Simulation summary

A sheet of SnPtSe4 (+2% biaxial strain in its plane) was studied in r²SCAN, where its EA equals 4.78 eV. An ultrathin sheet of SnGePCl (biaxial in-plane strain ε = +1.5%) was studied in HSE03, where its EA equals 4.26 eV. Within HSE06, an ultrathin sheet of HfSe2 (biaxial in-plane strain ε = +4%) is found to have an EA of 4.63 eV. An ultrathin sheet of SnS (uniaxial ε = +1.6% along the shortest lattice translation) was studied in HSE06 (remark: doubtful: the k-points may have missed a band edge, or a crossing of bands), where its EA equals 2.94 eV. Within optB88-vdW, an ultrathin sheet of PtTe2 (biaxial in-plane strain ε = +4%) is found to have an EA of 4.29 eV. Within HSE06@PBE, an ultrathin sheet of GeSb2Te4 (remark: doubtful) is found to have an EA of 3.90 eV. A sheet of In2SeS (-1.2% biaxial strain in its plane) was studied in r2SCAN+D4 (remark: doubtful), where its EA equals 4.13 eV. An ultrathin sheet of Sb3GaSe4Te2 (biaxial in-plane strain ε = +1%) was studied in PBEsol (remark: doubtful), where its EA equals 4.67 eV.